First-principles data

| Compound | Case | Method | Remark | Result |
|---|---|---|---|---|
| hcp Zr (22-41)[1-100] symmetric tilt boundary | - | r2SCAN meta-GGA | may depend on the cell's size | shortest Zr-Zr contact 2.68 Å |
| hydroxylated monoclinic ZrO2(-111) surface (4.5 bridging OH/nm²) | surface Zr atom (bonded to 6 O; 1.4 Å below the adsorbate-free surface's top heavy atom) beside the adsorbed product of the step O-H* + O-Hf(C5H5)(NMe2)2* → (O)2Hf(C5H5)(NMe2)* + HNMe2 (earlier: HfCp(NMe2)3 binds at O-H and loses NMe2 as HNMe2), surface concentration Γ = 0.75 nm⁻² | r²SCAN on r²SCAN+rVV10 geometries | the product may have lower forms | ground-state partial charge on Zr from Bader analysis 2.64 e; final-state Bader charge of Zr, including the core-hole charge 2.68 e |
| amorphous In-Ga-Zn oxide (In:Ga:Zn = 2:3:1) | O atom (neighbours Zn at 1.92 Å (which has 4 O), Ga at 2.12 Å (4 O), In at 2.15 Å (6 O), In at 2.25 Å (6 O); 2.8 Å from the defect) at an O vacancy (charge +1; the missing O was bonded to 1 In and 2 Ga; nearest metals Ga at 1.9 Å, In at 2.6 Å, Ga at 2.8 Å, In at 3.2 Å and Ga at 3.5 Å) | LAK on r²SCAN geometries | a learned potential made the glass; it may ionize in a larger cell; this form is never the stable one in HSE06 | s-orbital spin population in the atom's PAW sphere 0.009 electrons; p-projected spin density integrated over the atomic PAW sphere 0.029 electrons |
| Mg-doped tetragonal (P42/nmc) Hf0.5Zr0.5O2 with Mg on 3.12% of cation sites and compensating vacancies on 1.56% of O sites | epitaxially strained to the (111) plane of the polar phase at +1% biaxial strain, in its own lowest-energy orientation, single Zr16Hf15MgO63 SQS | r²SCAN+rVV10 | this method missed its lab check; the tetragonal cell is distorted, and is tetragonal only on average | εr^S (static, mean) 35.6; static relative permittivity perpendicular to the film plane, strain held fixed, 4-fold axis inclined about 55° to the normal 32.5; smallest principal component of the clamped static dielectric tensor 19.7; intermediate principal value of the clamped static dielectric tensor 40.9; highest principal static relative permittivity at constant strain 46.3 |
| non-crystalline In–Ga–Zn oxide with [In]:[Ga]:[Zn] = 2:1:3 | O atom (bonded to 1 In, 1 Ga and 2 Zn; 2.93 Å from the defect) at an O vacancy holding two H (charge 0; as two H on metals; the missing O was bonded to 1 In, 1 Ga and 2 Zn; nearest metals Ga at 1.9 Å, Zn at 2.1 Å, Zn at 2.1 Å, In at 2.4 Å and Zn at 3.3 Å) | LAK on r²SCAN geometries | such values missed their lab check; a learned potential made the glass | ¹⁷O C_Q 1.88 MHz |
| SiH3I_ad → SiH2I_ad + H_ad on TiSi2(021) (C49 phase, Si termination, axes b > c > a) | - | rev-vdW-DF2 | this method missed its lab check; it probably has a faster way to split; further bonds break past the saddle | Ea from the adsorbed reactant 0.00 eV; energy of the activated complex relative to the reactant in the gas phase -0.39 eV |
| GeHCl2 + H⁺ + 2e⁻ channel in the electron ionization of gas-phase GeH2Cl2 | - | r²SCAN-D4//ωB97X-D3(BJ) | not checked against measurements | thermochemical threshold at 0 K 16.86 eV |
| perovskite SrTiO3 | (001) film clamped to the lattice of SrRuO3, space group P1, pseudocubic axes a ≤ b, single domain at 0 K and fixed strain | DFT-LDA | the same calculation in r2SCAN+rVV10 missed its lab check; functionals disagree on how polar it is; the cell is polar, so this may be a frozen ferroelectric's response; its symmetry isn't settled; r2SCAN+rVV10 missed a lab check of how strain shifts anatase's soft mode; omits the quantum motion that keeps real SrTiO3 non-polar | field-induced polarization perpendicular to the film at 1 MV/cm, for the softer field polarity 18.32 μC/cm2; stored energy density at an out-of-plane field of 1 MV/cm in the softer direction 6.02 J/cm³ |